LaN2 in C2/c, #15
functional: DFT-PBEsol
energy of formation: -1.04 eV per atom